When Ba2Mg5Ag4 in Fmmm is calculated with r²SCAN, the imaginary part of the dielectric constant due to interband transitions at 0.5 eV is 108, the imaginary part of the dielectric constant due to interband transitions at 0.75 eV is 63, the imaginary part of the dielectric constant due to interband transitions at 1 eV is 36, the imaginary part of the dielectric constant due to interband transitions at 1.25 eV is 22, the imaginary part of the dielectric constant due to interband transitions at 1.5 eV is 17 and the imaginary part of the dielectric constant due to interband transitions at 2 eV is 11.
We ran r²SCAN on Ti<sub>4</sub>Ag<sub>3</sub> in I4/mmm and found that its imaginary part of the dielectric constant due to interband transitions at 0.5 eV is 46, its imaginary part of the dielectric constant due to interband transitions at 0.75 eV is 35, its imaginary part of the dielectric constant due to interband transitions at 1 eV is 28, its imaginary part of the dielectric constant due to interband transitions at 1.25 eV is 33, its imaginary part of the dielectric constant due to interband transitions at 1.5 eV is 32 and its imaginary part of the dielectric constant due to interband transitions at 2 eV is 28.
When Y<sub>4</sub>Te<sub>3</sub>S in R-3m is calculated with r²SCAN+rVV10, the imaginary part of the dielectric constant due to interband transitions at 3 eV is 3.6 and the imaginary part of the dielectric constant due to interband transitions at 5 eV is 7.8.
When Ca<sub>2</sub>Pt<sub>2</sub>AsP in Pmc2<sub>1</sub> is calculated with r²SCAN, the imaginary part of the dielectric constant due to interband transitions at 3 eV is 11 and the imaginary part of the dielectric constant due to interband transitions at 5 eV is 6.8.
When Pd8AgGa2 in C2/m is calculated with r²SCAN, the imaginary part of the dielectric constant due to interband transitions at 0.5 eV is 75, the imaginary part of the dielectric constant due to interband transitions at 0.75 eV is 49, the imaginary part of the dielectric constant due to interband transitions at 1 eV is 35, the imaginary part of the dielectric constant due to interband transitions at 1.25 eV is 27, the imaginary part of the dielectric constant due to interband transitions at 1.5 eV is 22 and the imaginary part of the dielectric constant due to interband transitions at 2 eV is 17.
We ran r²SCAN+rVV10 on Ba3SbO in Pm-3m and found that its imaginary part of the dielectric constant due to interband transitions at 3 eV is 8.8 and its imaginary part of the dielectric constant due to interband transitions at 5 eV is 4.5.
We ran r²SCAN on FePd3 in I4/mmm and found that its imaginary part of the dielectric constant due to interband transitions at 3 eV is 13 and its imaginary part of the dielectric constant due to interband transitions at 5 eV is 5.2.
When Sc<sub>2</sub>Ni<sub>4</sub>Zn<sub>5</sub> in Fmmm is calculated with r²SCAN, the imaginary part of the dielectric constant due to interband transitions at 3 eV is 19 and the imaginary part of the dielectric constant due to interband transitions at 5 eV is 4.8.
We ran r²SCAN on Ca<sub>2</sub>Zn<sub>4</sub>GaSi<sub>3</sub> in P-4m2 and found that its imaginary part of the dielectric constant due to interband transitions at 3 eV is 26 and its imaginary part of the dielectric constant due to interband transitions at 5 eV is 6.8.
We ran r²SCAN on CaZn2GaGe in Imm2 and found that its imaginary part of the dielectric constant due to interband transitions at 0.5 eV is 27, its imaginary part of the dielectric constant due to interband transitions at 0.75 eV is 17, its imaginary part of the dielectric constant due to interband transitions at 1 eV is 11, its imaginary part of the dielectric constant due to interband transitions at 1.25 eV is 12, its imaginary part of the dielectric constant due to interband transitions at 1.5 eV is 20 and its imaginary part of the dielectric constant due to interband transitions at 2 eV is 22.
When Sc<sub>2</sub>Rh<sub>5</sub>InGe<sub>2</sub> in P4/mbm is calculated with r²SCAN, the imaginary part of the dielectric constant due to interband transitions at 0.5 eV is 61, the imaginary part of the dielectric constant due to interband transitions at 0.75 eV is 46, the imaginary part of the dielectric constant due to interband transitions at 1 eV is 30, the imaginary part of the dielectric constant due to interband transitions at 1.25 eV is 28, the imaginary part of the dielectric constant due to interband transitions at 1.5 eV is 22 and the imaginary part of the dielectric constant due to interband transitions at 2 eV is 20.
We ran r²SCAN on La<sub>3</sub>Ag<sub>4</sub>In<sub>2</sub> in C2/m and found that its imaginary part of the dielectric constant due to interband transitions at 3 eV is 7.2 and its imaginary part of the dielectric constant due to interband transitions at 5 eV is 6.0.
We ran r²SCAN+rVV10 on Y<sub>5</sub>SiSe<sub>5</sub> in C2/m and found that its imaginary part of the dielectric constant due to interband transitions at 3 eV is 4.4 and its imaginary part of the dielectric constant due to interband transitions at 5 eV is 6.7.
When CaAu<sub>2</sub>In in P6<sub>3</sub>/mmc is calculated with r²SCAN, the imaginary part of the dielectric constant due to interband transitions at 0.5 eV is 74, the imaginary part of the dielectric constant due to interband transitions at 0.75 eV is 83, the imaginary part of the dielectric constant due to interband transitions at 1 eV is 38, the imaginary part of the dielectric constant due to interband transitions at 1.25 eV is 21, the imaginary part of the dielectric constant due to interband transitions at 1.5 eV is 13 and the imaginary part of the dielectric constant due to interband transitions at 2 eV is 7.5.
We ran r²SCAN on YIrPtSi<sub>2</sub> in P4/nmm and found that its imaginary part of the dielectric constant due to interband transitions at 3 eV is 12 and its imaginary part of the dielectric constant due to interband transitions at 5 eV is 9.1.
When BaTa<sub>2</sub>Nb<sub>2</sub>O<sub>6</sub> in P4/mmm is calculated with r²SCAN, the imaginary part of the dielectric constant due to interband transitions at 3 eV is 8.2 and the imaginary part of the dielectric constant due to interband transitions at 5 eV is 4.1.
When Ta<sub>4</sub>NbRh in Cmmm is calculated with r²SCAN, the imaginary part of the dielectric constant due to interband transitions at 0.5 eV is 75, the imaginary part of the dielectric constant due to interband transitions at 0.75 eV is 49, the imaginary part of the dielectric constant due to interband transitions at 1 eV is 54, the imaginary part of the dielectric constant due to interband transitions at 1.25 eV is 48, the imaginary part of the dielectric constant due to interband transitions at 1.5 eV is 43 and the imaginary part of the dielectric constant due to interband transitions at 2 eV is 33.
We ran r²SCAN+rVV10 on Y<sub>6</sub>SiAs<sub>2</sub>Te<sub>3</sub> in C2/m and found that its imaginary part of the dielectric constant due to interband transitions at 3 eV is 8.2 and its imaginary part of the dielectric constant due to interband transitions at 5 eV is 9.8.
When Ni<sub>7</sub>SiAs<sub>2</sub>P<sub>2</sub> in I4/mmm is calculated with r²SCAN, the imaginary part of the dielectric constant due to interband transitions at 0.5 eV is 44, the imaginary part of the dielectric constant due to interband transitions at 0.75 eV is 56, the imaginary part of the dielectric constant due to interband transitions at 1 eV is 40, the imaginary part of the dielectric constant due to interband transitions at 1.25 eV is 41, the imaginary part of the dielectric constant due to interband transitions at 1.5 eV is 45 and the imaginary part of the dielectric constant due to interband transitions at 2 eV is 23.
We ran r²SCAN on V<sub>6</sub>AlSb in Pm-3 and found that its imaginary part of the dielectric constant due to interband transitions at 3 eV is 19 and its imaginary part of the dielectric constant due to interband transitions at 5 eV is 8.7.
When Ca2InSn in P4/mmm is calculated with r²SCAN, the imaginary part of the dielectric constant due to interband transitions at 3 eV is 8.9 and the imaginary part of the dielectric constant due to interband transitions at 5 eV is 6.4.
We ran r²SCAN on MgPtCuAu in Pmmm and found that its imaginary part of the dielectric constant due to interband transitions at 0.5 eV is 51, its imaginary part of the dielectric constant due to interband transitions at 0.75 eV is 38, its imaginary part of the dielectric constant due to interband transitions at 1 eV is 39, its imaginary part of the dielectric constant due to interband transitions at 1.25 eV is 37, its imaginary part of the dielectric constant due to interband transitions at 1.5 eV is 29 and its imaginary part of the dielectric constant due to interband transitions at 2 eV is 19.
When Tb<sub>3</sub>Ni<sub>13</sub>B<sub>2</sub> in P6/mmm is calculated with r²SCAN, the imaginary part of the dielectric constant due to interband transitions at 3 eV is 12 and the imaginary part of the dielectric constant due to interband transitions at 5 eV is 6.8.
When PrPt2 in Fd-3m is calculated with r²SCAN, the imaginary part of the dielectric constant due to interband transitions at 3 eV is 15 and the imaginary part of the dielectric constant due to interband transitions at 5 eV is 8.5.